Simulation summary

otherwise Cl-passivated Si(001)-(2 × 1) surface, reaction C2H4(g) → C2H4* (addition to dangling bonds; one C atom bonds to each site) at the two atoms of one dimer (bare Si and bare Si), simulation cell of area 2.36 nm²; RPBE//r2SCAN+rVV10 (remark: r2SCAN+rVV10 missed its lab check on barriers); activation barrier (from the adsorbed state) 0.00 eV; transition-state energy (relative to the separated reactants) -0.23 eV; reverse barrier 1.57 eV
gaseous CH2SiH3, name: silylmethyl radical; B2GP-PLYP-D3(BJ)//ωB97X-D3(BJ); adiabatic electron affinity 0.91 eV
the gas-phase reaction HF + Si(NH2)3 → H + SiF(NH2)3, second reactant: a molecular model of a K centre, which is a threefold Si with an unpaired electron; surface modeled: silicon nitride; transition-state theory with Eckart tunneling on PBE0-D3(BJ)//ωB97X-D3(BJ) (remark: not checked against measurements); log10 of the rate constant in cm³ molecule⁻¹ s⁻¹ (100 °C, high-pressure limit) -18.5; log10 of the rate constant in cm³ molecule⁻¹ s⁻¹ (200 °C, high-pressure limit) -17.4; log10 of the rate constant in cm³ molecule⁻¹ s⁻¹ (300 °C, high-pressure limit) -16.7; log10 of the rate constant in cm³ molecule⁻¹ s⁻¹ (400 °C, high-pressure limit) -16.1
Dy-doped tetragonal (P42/nmc) ZrO2 with Dy on 12.5% of cation sites and compensating vacancies on 3.12% of O sites, unstressed, disorder represented by a single Zr28Dy4O62 quasirandom cell; HSE06 on r2SCAN+rVV10 geometries (remark: not checked against measurements; 4f levels left out); theoretical band gap (counting any defect levels) 5.56 eV
gaseous SOBr2, name: thionyl bromide; r2SCAN-D4//ωB97X-D3(BJ) (remark: not checked against measurements); vertical ionization energy 10.34 eV; adiabatic ionization energy 10.09 eV; vertical electron affinity 1.15 eV; adiabatic electron affinity 2.81 eV; anion vertical detachment energy 4.12 eV
bare RuAl(110) surface, surface Al atom (bonded to 6 Ru and 3 Al, and to 2 C of the adsorbate; 0.3 Å below the adsorbate-free surface's top heavy atom) beside reacted thiophene (rearranged), θ = 1.00 nm⁻²; r2SCAN+rVV10 (remark: other products may be lower); shortest bond length Al-Ru 2.38 Å; longest bond length Al-Ru 2.67 Å; shortest bond length Al-Al 2.77 Å; longest bond length Al-Al 2.95 Å; shortest bond length Al-C (to the adsorbate) 2.01 Å; longest bond length Al-C (to the adsorbate) 2.14 Å
loss of one H atom from adsorbed (CH3)3CNH2 to the Mo(110) surface, leaving CH3C(CH2)(CH3)NH2* and H*, at a PF3 precoverage of 3.6 per nm², A = 1.12 nm²; optB88-vdW//rev-vdW-DF2 (remark: the same calculation in rev-vdW-DF2 missed its lab check on clean surfaces' barriers); activation barrier from the adsorbed reactant 0.70 eV; energy of the transition state less that on the clean surface, both relative to the gas -0.50 eV
amorphous In-Ga-Zn oxide (In:Ga:Zn = 5:1:3), In atom (bonded to 5 O; 3.81 Å from the defect) at interstitial H (charge -1; as H on metal; nearest metals In at 1.9 Å, In at 1.9 Å, In at 2.5 Å, In at 2.8 Å and Zn at 3.3 Å); LAK on r2SCAN geometries (remark: such values missed their lab check, which had only other elements; a learned potential made the glass; usually not the lowest form at this charge); quadrupole coupling C_Q of ¹¹⁵In 144 MHz
scandium digermanide (ScGe2) (Cmcm); r2SCAN (remark: not checked against measurements); share of the Fermi surface area (open sheets) 78 %; share of the Fermi surface area (closed hole pockets) 20 %; share of the Fermi surface area (closed electron pockets) 1 %
α-quartz SiO2(0001) with a geminal silanol density of 9.7 nm⁻², C atom (in C12H33HfN4; bonded to 3 H and N; 2.3 Å above the adsorbate-free surface's top heavy atom; one of 2 alike) of reacted Hf(NEtMe)4 (turned into C12H33HfN4 (with H from the slab, on O)), θ = 0.70 nm⁻²; HSE06 ΔSCF on r2SCAN+rVV10 geometries (remark: its lab check passed, but had no case like this; other products may be lower); core-level C 1s binding energy (from the vacuum level of the adsorbate-free surface, calibrated to one measured line) 290.85 eV
amorphous In-Ga-Zn oxide (In:Ga:Zn = 1:1:2), In atom (with a share of the trapped electrons; neighbours O at 2.11, 2.23, 2.24, 2.32 and 2.32 Å; nearest metal In at 2.86 Å; 3.62 Å from the defect) at an O vacancy holding one H (charge -1; as H on metal; the missing O was bonded to 1 In and 2 Zn; nearest metals Zn at 1.9 Å, Zn at 2.3 Å, Zn at 2.9 Å, In at 2.9 Å and Zn at 3.3 Å); r2SCAN ΔSCF (remark: not checked against measurements; a learned potential made the glass; it may ionize in a larger cell; metals trap two of the electrons, and in HSE06 such forms are almost never as stable as charge +1; includes a lasting rearrangement of the glass; without the cell's charged background, about 0.2 eV higher per unit of positive charge); core-level In 3d binding-energy shift (relative to its element's mean in the defect-free film) -0.53 eV
complex formation step Cu(NO3)(H2O)3 + NO3⁻ ⇄ Cu(NO3)2(H2O)2⁻ + H2O in aqueous medium, ligand, in any protonation state: nitrate; PBE0-D3(BJ)/SMD//B3LYP-D4 with no outer waters (remark: the same calculation in ωB97M-V/SMD missed its lab check; the method's mean absolute error on like measurements is 8.8 log units); log10 of the binding constant at 25 °C 0.3
non-crystalline In–Ga–Zn oxide with [In]:[Ga]:[Zn] = 1:1:4, O atom (bonded to 1 In and 3 Zn; 3.17 Å from the defect) at an O vacancy holding one H (charge +1; as H on metal; the missing O was bonded to 1 In, 1 Ga and 1 Zn; nearest metals In at 1.8 Å, Zn at 2.5 Å, Ga at 2.6 Å, In at 3.2 Å and Zn at 3.4 Å); r2SCAN (remark: not checked against measurements; a learned potential made the glass; without the cell's charged background, about 0.2 eV higher per unit of positive charge; with the core hole its sign may differ); initial-state O 1s binding-energy shift (relative to its element's mean in the defect-free film) 0.24 eV; initial-state O 1s binding-energy shift (relative to the same atom without the defect) 0.00 eV
bare Ru(0001), O atom (bonded to 3 Ru of the surface; one of 2 alike) of reacted O2 (split into 2 × O (on Ru)), coverage 0.99 per nm²; RPBE ΔSCF on r2SCAN+rVV10 geometries (remark: not checked against measurements; other products may be lower); core-level O 1s binding-energy shift (relative to O bonded to 2 H in gaseous H2O, after adding the adsorbate-free surface's work function) -4.76 eV
BPSG dielectric containing three boron and two phosphorus atoms per 14 silicon atoms (represented by Si28B6P4O75), reaction B-O + HCl → B-Cl + H-O of one molecule with one B-O bond, in the product state for a representative 1.38 Å B–O bond, attacked B coordinated by 3 O, leaving O by 1 B and 1 P at 142° to the bond; r2SCAN+rVV10 (remark: the glass is a bond-switching model); Bader charge of the attacked B 2.34 e; Bader charge of the leaving O -1.44 e; Bader charge of the molecule's Cl -0.72 e; Bader charge of the transferred H 0.67 e
InGaZnO4 in the amorphous state, In atom (bonded to 6 O; to 5 O without the defect; 2.60 Å from the defect) at interstitial H (charge +1; as a hydroxyl; nearest metals In at 2.6 Å, In at 2.6 Å, In at 2.8 Å, Ga at 3.3 Å and In at 3.3 Å); LAK on r2SCAN geometries (remark: such values missed their lab check, which had only other elements; a learned potential made the glass); quadrupole coupling C_Q of ¹¹⁵In 78 MHz
monoclinic zirconia, defect pair of substitutional Cl on the O site and a missing O atom, charge -2, spin 1/2, on the O site with 4 Zr at a mean 2.21 Å and the O site with 3 Zr at a mean 2.09 Å, about C1 symmetry, nucleus: Zr with 5 O at 2.13 to 2.45 Å and 1 Cl at 2.41 Å, 3.19 Å from the atom with the most spin; HSE06 (remark: hardly checked against measurements for such a metal; much of the isotropic part may be the PAW potential's error; the isotropic part is numerically unsure by about 3 MHz; the orbital term is left out, and may be large; the isotropic part lacks core polarization); principal ⁹¹Zr hyperfine value (smallest in size) 6.70 MHz; principal ⁹¹Zr hyperfine value (middle in size) -9.44 MHz; principal ⁹¹Zr hyperfine value (largest in size) -11.6 MHz
non-crystalline In–Ga–Zn oxide with [In]:[Ga]:[Zn] = 4:1:1, O atom (bonded to 4 In at 2.16 to 2.26 Å), non-defective cell, melt-quench realization 2; r2SCAN (remark: such values missed their lab check; a learned potential made the glass); quadrupole coupling C_Q of ¹⁷O 1.88 MHz; field-gradient asymmetry η 0.71
isolated Ir adatom on W(110) under 3% biaxial tensile strain; r2SCAN+rVV10 (remark: this method missed its lab check on metal adatoms); adsorption energy from the free atom (negative if bound) -7.904 eV
the gas-phase reaction CHICO → CHI + CO; RPBE//PBE0-D3(BJ) (remark: not checked against measurements; a ground state's spin is unsure); reaction enthalpy at 298 K 275.2 kJ/mol
SiFN(CH3)2/TaSi2(10-12) (Si-terminated); rev-vdW-DF2; net Bader charge on the adsorbate -0.63 e; work function change on adsorption (one adsorbate per 1.53 nm²) -0.45 eV; highest harmonic wavenumber of the adsorbate 3033 cm-1
wurtzite AlN with Gd on 8.33% of the cation sites, (0001) film at +3% biaxial strain, one quasi-random Al44Gd4N48 cell; PBEsol (remark: not checked against measurements); longitudinal sound speed along c at open circuit 8.78 km/s
cobalt monosilicide (CoSi) (P2_13), missing Si atom; r2SCAN + dilute-defect thermodynamics (remark: this method missed its lab check on diffusion in compounds); effective (Arrhenius) formation energy at 300 °C (stoichiometric crystal) 1.37 eV; effective (Arrhenius) formation energy at 300 °C (0.2 at.% excess Co) 0.82 eV; effective (Arrhenius) formation energy at 300 °C (0.2 at.% excess Si) 2.47 eV
non-crystalline In–Ga–Zn oxide with [In]:[Ga]:[Zn] = 1:3:2, Ga atom (bonded to 4 O at 1.81 to 1.90 Å) (the higher in coupling of 2 such), non-defective cell, melt-quench realization 2; r2SCAN with semicore states (remark: such values missed their lab check; a learned potential made the glass); quadrupole coupling C_Q of ⁷¹Ga -8.5 MHz